DFT results

Calculations on the C15 LaRh₂ (110) surface (Rh termination above LaRh) with r2SCAN yield a work function of 3.78 eV.

Calculations on the Nb₅Cu₄Si₄ (110) surface (I4/m, tetragonal) (Cu termination above NbCuSi) with r2SCAN yield a work function of 4.22 eV.

With r2SCAN, we obtain for the (10-11) surface of WC-type NbN (P-6m2) (ending in Nb over N) a work function of 3.48 eV. In experiments on NbN (phase not stated), the work function is 3.92 eV.

Calculations on the Ag₂CuGeS₄ (110) surface (I4̄, tetragonal) (S termination above AgGe) with r2SCAN yield a work function of 5.64 eV.

With r2SCAN, we obtain for the (110) surface of Ti5Te (Cmmm) (ending in Ti over Ti and Ti) a work function of 3.59 eV.

Calculations on the B2 LaCd (111) surface (Cd termination above La) with r2SCAN yield a work function of 3.47 eV.

With r2SCAN, we obtain for the (101) surface of DyCoC (P42/mmc) (ending in Dy over CoC2) a work function of 2.70 eV.

With r2SCAN, we obtain for the (100) surface of TaMoN (P4/nmm) (ending in half a plane of TaMoN over TaMoN) a work function of 3.60 eV.

With r2SCAN, we obtain for the Co₄SnSb₁₂ (110) surface (Im3̄, cubic) (a half layer of Co₂Sb₂ termination above 2 Sb) a work function of 4.37 eV.

With r2SCAN+rVV10, we obtain for the Y₆GaTe₅ (010) surface (C2/m, monoclinic) (Te termination above Te and 2 Y) a work function of 2.97 eV.

Calculations on the ScTiNi₂Sn₂ (011̄2) surface (R3m, rhombohedral) (ScTi termination above 2 Ni) with r2SCAN yield a work function of 3.18 eV.

With r2SCAN, we obtain for the Ru₇IrO₁₆ (001) surface (Immm, orthorhombic) (Ru₂O₄ termination above RuIrO₄) a work function of 4.58 eV.

With r2SCAN, we obtain for the (10-11) surface of Hf9Mo4Si (P63/mmc) (ending in half a plane of Mo over Hf) a work function of 3.86 eV.

Calculations on the La₃HfBi₅ (0001) surface (P6₃/mcm, hexagonal) (La₃Bi₃ termination above HfBi₂) with r2SCAN+rVV10 yield a work function of 3.45 eV.

Calculations on the cubic Laves phase NdPt₂ (111) surface (Nd termination above 3 Pt) with r2SCAN yield a work function of 2.39 eV.

Calculations on the hexagonal Laves phase zirconium dialuminide (101̄1) surface (Zr termination above ZrAl) with r2SCAN yield a work function of 3.46 eV.

Calculations on the (100) surface of Heusler ScNi2Sn (Fm-3m) (ending in ScSn over 2 Ni) with r2SCAN yield a work function of 3.66 eV.

With r2SCAN, we obtain for the (001) surface of Ti5NbPt2 (P-4m2) (ending in Ti over Ti2Pt) a work function of 3.41 eV.

Calculations on the TaMoC (100) surface (P4/nmm, tetragonal) (TaMoC termination above TaMoC) with r2SCAN yield a work function of 3.86 eV.

With r2SCAN, we obtain for the Gd₅In₃O (101) surface (I4/mcm, tetragonal) (a half layer of In termination above 3 Gd) a work function of 3.27 eV.

Calculations on the ScAu₂ (110) surface (I4/mmm, tetragonal) (ScAu₂ termination above ScAu₂) with r2SCAN yield a work function of 4.25 eV.

Calculations on the ordered Zr₁.₅Ti₀.₅Bi (101) surface (Immm, orthorhombic) (Bi termination above Zr) with r2SCAN yield a work function of 4.18 eV.

With r2SCAN+rVV10, we obtain for the La₅Sb₃Br (101̄1) surface (P6₃/mcm, hexagonal) (Br termination above La) a work function of 3.04 eV.

With r2SCAN, we obtain for the Cu₂HgGeTe₂S₂ (113) surface (Fmm2, orthorhombic) (Te termination above Cu) a work function of 4.84 eV.